{"formula": "Ruddlesden-Popper Sr2TiO4", "case": "under 15 GPa", "xc": "DFT-PBEsol", "lowest optical phonon frequency at Γ (imaginary shown as negative) [cm^-1]": 140.4}
{"formula": "Al1 O3 Sc1", "sg": "R-3", "xc": "DFT-r2SCAN", "lowest optical phonon frequency at Γ (imaginary shown as negative) [cm^-1]": 237.4}
{"formula": "Ca1 O4 S1", "sg": "F-43m", "case": "[001] axis strained uniaxially by +1%", "xc": "DFT-PBEsol", "remark": "doubtful: differences from other cells or methods may come from unequal k-meshes, smearings or other settings", "lowest optical phonon frequency at Γ (imaginary shown as negative) [cm^-1]": -33.74}
{"formula": "Cd1 Li1 Pt1 Sn1", "sg": "F-43m", "xc": "DFT-PBEsol", "lowest optical phonon frequency at Γ (imaginary shown as negative) [cm^-1]": 112.2}
{"formula": "CuAu-ordered GaP0.5As0.5", "xc": "DFT-PBE", "lowest optical phonon frequency at Γ (imaginary shown as negative) [cm^-1]": 88.69}
{"formula": "ordered Cd0.25Hg0.25Zn0.5S", "sg": "P3m1", "xc": "Stillinger-Weber (force field)", "lowest optical phonon frequency at Γ (imaginary shown as negative) [cm^-1]": 52.89}
{"formula": "Nb1 Si4 Ta2 V1", "sg": "Pmmm", "xc": "PET-OMAD-S (machine-learned potential)", "lowest optical phonon frequency at Γ (imaginary shown as negative) [cm^-1]": -106.9}
{"formula": "P1 W1", "sg": "P-6m2", "xc": "SevenNet-0 (machine-learned potential)", "lowest optical phonon frequency at Γ (imaginary shown as negative) [cm^-1]": 221.4}
{"formula": "cubic WO3", "case": "+1% equibiaxial strain in (001)", "xc": "DFT-PBE", "lowest optical phonon frequency at Γ (imaginary shown as negative) [cm^-1]": -347.1}
{"formula": "YScAl2N4", "sg": "P2/m", "xc": "SevenNet-l3i5 (machine-learned potential)", "lowest optical phonon frequency at Γ (imaginary shown as negative) [cm^-1]": 74.49}
{"formula": "InGaSe2", "sg": "R3m", "xc": "PBE+D3(BJ)", "lowest optical phonon frequency at Γ (imaginary shown as negative) [cm^-1]": 46.08}
{"formula": "wurtzite ZnS", "sg": "P63mc", "case": "-2% equibiaxial strain in (0001)", "xc": "DFT-PBE", "lowest optical phonon frequency at Γ (imaginary shown as negative) [cm^-1]": 70.80, "average ε∞": 5.855, "measured": "unstrained ZnS (phase not stated): electronic permittivity = 5.07 (square of refractive index, labelled sodium D line)"}